{"formula": "MnC₃S", "sg": "#12", "xc": "r²SCAN+rVV10", "formation energy from the elements [eV atom⁻¹]": -0.4}
{"formula": "Pb2TeBr2", "sg": "R-3m", "xc": "vdW-DF-cx", "formation energy from the elements [eV atom⁻¹]": -0.7}
{"formula": "cesium lithium scandium antimonide Cs₂LiScSb₂", "sg": "#115", "xc": "r²SCAN", "formation energy from the elements [eV atom⁻¹]": -0.9}
{"formula": "rubidium magnesium arsenide RbMgAs", "sg": "#129", "xc": "r²SCAN+rVV10", "formation energy from the elements [eV atom⁻¹]": -0.8}
{"formula": "barium gold phosphide Ba₂AuP", "sg": "#227", "xc": "r²SCAN", "formation energy from the elements [eV atom⁻¹]": -1.0}
{"formula": "Hf2Zr", "sg": "Pmmm", "xc": "r²SCAN", "formation energy from the elements [eV atom⁻¹]": 0.0}
{"formula": "ZrIrSb", "sg": "F-43m", "xc": "r²SCAN+rVV10", "formation energy from the elements [eV atom⁻¹]": -1.1}
{"formula": "sodium bismuth iron fluoride Na₂Bi₂Fe₃F₁₇", "sg": "#2", "xc": "r²SCAN+rVV10", "formation energy from the elements [eV atom⁻¹]": -2.7}
{"formula": "TiCl2F", "sg": "P42/mmc", "xc": "r²SCAN+U+rVV10", "formation energy from the elements [eV atom⁻¹]": -2.5}
{"formula": "intermetallic Pt₅In₄Al₂", "sg": "#156", "xc": "r²SCAN", "formation energy from the elements [eV atom⁻¹]": -0.6}
{"formula": "B₂O₃", "sg": "#98", "xc": "r²SCAN", "formation energy from the elements [eV atom⁻¹]": -2.5, "experiment": "B2O3 (hexagonal, P3121): formation enthalpy -1272.8 kJ/mol, or -2.6383 eV/atom (298 K)"}
{"formula": "intermetallic TaNb₂ReOs₂", "sg": "#164", "xc": "r²SCAN", "formation energy from the elements [eV atom⁻¹]": -0.3}
{"formula": "NaMn₂SbSe", "sg": "#99", "xc": "r²SCAN", "formation energy from the elements [eV atom⁻¹]": -0.7}
{"formula": "Mg₄SiP₄", "sg": "#215", "xc": "r²SCAN", "formation energy from the elements [eV atom⁻¹]": -0.4}
{"formula": "lead holmium fluoride PbHoF₅", "sg": "#15", "xc": "HSE06", "formation energy from the elements [eV atom⁻¹]": -3.5}
{"formula": "cobalt thorium iodide CoThI₆", "sg": "#148", "xc": "r²SCAN+U+rVV10", "formation energy from the elements [eV atom⁻¹]": -0.9}
{"formula": "magnesium nickel oxide Mg₄NiO₅", "sg": "#166", "xc": "r²SCAN+U", "formation energy from the elements [eV atom⁻¹]": -2.7}
{"formula": "orthorhombic OsB2", "sg": "Pmmn", "xc": "PBE", "formation energy from the elements [eV atom⁻¹]": -0.2}
{"formula": "Rb2MgCrF6", "sg": "Cmc21", "xc": "r²SCAN+U", "formation energy from the elements [eV atom⁻¹]": -3.2}
{"formula": "lead oxide PbO₂", "sg": "#139", "xc": "PBE", "formation energy from the elements [eV atom⁻¹]": -0.4, "experiment": "PbO2 (tetragonal, P42/mnm): formation enthalpy -0.957 eV/atom"}
{"formula": "CuMnO(PO₄)", "sg": "#15", "xc": "r²SCAN+U", "formation energy from the elements [eV atom⁻¹]": -1.9}
{"formula": "chalcopyrite LiGaSe₂", "xc": "PBE", "formation energy from the elements [eV atom⁻¹]": -0.9}
{"formula": "NaV₂SiO₆", "sg": "#5", "xc": "r²SCAN+U", "formation energy from the elements [eV atom⁻¹]": -2.6}
{"formula": "ordered K₀.₅Na₀.₅AlS₂", "sg": "#4", "xc": "r²SCAN+rVV10", "formation energy from the elements [eV atom⁻¹]": -1.4}